Calculated properties

With vdW-DF3-opt2, we obtain for rhombohedral VZrCN in R-3m an electronic density of states near the Fermi level (within about 0.4 eV) of 0.489 states/eV per atom.

Calculations on a neutral native Cu interstitial in tetragonal BaAg2CuF8 in I-4 (24-site supercell) with DFT (LDA) yield an electronic density of states near the Fermi level (within about 0.4 eV) of 0.553 states/eV per atom, a total spin moment ms of the cell of 0.000 μ_B and a largest single-site spin moment (m_max) of 0.001 μ_B.

Calculations on As at the Ge position (site 2 of 2) in tetragonal ordered La4Si0.5Ge2.5 in I-4 (1 out of 10) with DFT-PBEsol yield an electronic density of states near the Fermi level (within about 0.4 eV) of 0.647 states/eV per atom.

With DFT-HSE06, we obtain for As at the Pd position in B20 PdAl (1 out of 16) an electronic density of states near the Fermi level (within about 0.4 eV) of 0.182 states/eV per atom.

With TM, we obtain for Mn at the Cu position in tetragonal Pt2CuAl in P4/mmm (12.5% Mn doping) an electronic density of states near the Fermi level (within about 0.4 eV) of 0.246 states/eV per atom, a spin polarization near EF of -10.29 %, a total spin moment ms of the cell of 4.073 μ_B and a largest single-site spin moment (m_max) of 3.635 μ_B.

Calculations on TiNbWRu in Pmmm with DFT-PBEsol yield an electronic density of states near the Fermi level (within about 0.4 eV) of 0.611 states/eV per atom.

Calculations on Pt at the Cu position (site 1 of 3) in orthorhombic Ca4Cu3Al in Pmm2 (1 out of 12) with r2SCAN+SOC yield an electronic density of states near the Fermi level (within about 0.4 eV) of 0.612 states/eV per atom.

With DFT-PBEsol, we obtain for monoclinic Ru2Pt5AgAl7 in Cm (remark: doubtful: the cells may differ in a second way, such as a distortion that only some of them made, so their differences needn't come from the stated change) an electronic density of states near the Fermi level (within about 0.4 eV) of 0.605 states/eV per atom.

With r2SCAN+SOC, we obtain for Cu substituting for Au in Sr2Au in I4/mcm (1 in 8) an electronic density of states near the Fermi level (within about 0.4 eV) of 0.740 states/eV per atom.

With DFT-HSE06, we obtain for WNiGe in Pnma an electronic density of states near the Fermi level (within about 0.4 eV) of 0.287 states/eV per atom.

Calculations on a neutral Al vacancy defect (next to 6 Al, 1 Pt and 7 Rh) in orthorhombic Rh5PtAl6 in Cmmm (36-site supercell) with DFT-HSE06 yield an electronic density of states near the Fermi level (within about 0.4 eV) of 0.217 states/eV per atom.

With DFT-r2SCAN, we obtain for Zn at the Ni position (site 5 of 5) in tetragonal PtNi12Sb3 in P4/mmm (8.33% Zn doping) an electronic density of states near the Fermi level (within about 0.4 eV) of 1.032 states/eV per atom.

With HSE03, we obtain for orthorhombic SrPd4Si in Pmma an electronic density of states near the Fermi level (within about 0.4 eV) of 0.270 states/eV per atom.

Calculations on Rh substituting for Au in Au3Cu in Pm-3m (1 in 24) with DFT-HSE06 yield an electronic density of states near the Fermi level (within about 0.4 eV) of 0.216 states/eV per atom.

With r2SCAN-L, we obtain for a neutral Rh vacancy defect in hexagonal V2RhC in P63/mmc (32-site supercell) an electronic density of states near the Fermi level (within about 0.4 eV) of 0.794 states/eV per atom.

Calculations on As at the Se position in tetragonal NpOSe in P4/nmm (1 out of 8) with DFT-HSE06 (remark: doubtful) yield an electronic density of states near the Fermi level (within about 0.4 eV) of 0.319 states/eV per atom and a spin polarization near EF of 72.73 %.

Calculations on a neutral H interstitial in Sc2IrPt in Cmmm (32-atom cell) with optPBE-vdW yield an electronic density of states near the Fermi level (within about 0.4 eV) of 0.523 states/eV per atom.

With r2SCAN+SOC, we obtain for Sr at the Ca position in tetragonal Ba2CaMg3 in P4/mmm (1 out of 4) an electronic density of states near the Fermi level (within about 0.4 eV) of 0.906 states/eV per atom.

Calculations on I substituting for Se in a sheet of VSe2 (7.14% I) with DFT-PBEsol yield an electronic density of states near the Fermi level (within about 0.4 eV) of 0.471 states/eV per atom, a spin polarization near EF of -30.34 %, a total spin moment ms of the cell of 5.921 μ_B and a largest single-site spin moment (m_max) of 0.797 μ_B.

With WC, we obtain for a neutral Mo vacancy defect (site 2 of 3) in monoclinic TaW2Mo3C3 in Cm (27-site supercell) an electronic density of states near the Fermi level (within about 0.4 eV) of 0.435 states/eV per atom.

Calculations on Cd substituting for Sn (site 2 of 5) in Y2Rh3Sn5 in Cmc21 (5% Cd) with MS-PBEl yield an electronic density of states near the Fermi level (within about 0.4 eV) of 0.444 states/eV per atom.

With DFT-PBEsol, we obtain for Si substituting for C in W2Cr2CN3 in P-6m2 (1 in 4) an electronic density of states near the Fermi level (within about 0.4 eV) of 0.546 states/eV per atom.

Calculations on a neutral Cr-on-Pt antisite defect (site 2 of 4) in tetragonal Nb2CrPt9 in P4/mmm (24-site supercell) with DFT-r2SCAN yield an electronic density of states near the Fermi level (within about 0.4 eV) of 0.583 states/eV per atom, a spin polarization near EF of 11.21 %, a total spin moment ms of the cell of 11.96 μ_B and a largest single-site spin moment (m_max) of 3.663 μ_B.

Calculations on Sn at the Co position (site 1 of 2) in orthorhombic Co2Si (1 out of 16) with DFT-HSE06 yield an electronic density of states near the Fermi level (within about 0.4 eV) of 0.198 states/eV per atom, a spin polarization near EF of 15.92 %, a total spin moment ms of the cell of 15.26 μ_B and a largest single-site spin moment (m_max) of 1.890 μ_B.